Calculated properties

Crystal	Symmetry	Method	Shear modulus [GPa]	Young's modulus [GPa]	Poisson ratio	Density [g/cm³]	Hydrostatic bulk modulus [GPa]	Universal anisotropy index	experiment
AsSiZr4	P4/mcc, #124	r²SCAN	95.4	231	0.21	6.61	132	0.09	-
LaIrAl4	Pmma	r²SCAN	63.2	156	0.24	6.32	98.8	0.31	-
C4H6N2O4	P-1	r²SCAN+rVV10	9.3	24.2	0.31	1.77	17.9	8.3	-
Ga3In8Sr3	Immm, #71	r²SCAN	17.8	46.7	0.32	6.20	41.9	0.36	-
Ga4NiPt3Sr2	P-4m2, #115	r²SCAN	20.8	58.5	0.40	9.44	101	2.4	-
Ca3Ni8Y	R3m, #160	r²SCAN	42.8	113	0.32	6.24	107	0.22	-
MoO8P2	C2/m, #12	r²SCAN+rVV10	43.9	107	0.22	3.60	30.3	5.6	-
TiSi2-type titanium digermanide	-	r²SCAN	91.6	220	0.20	6.75	119	0.30	density = 6.69 g/cm³ (TiSi2 type, X-ray)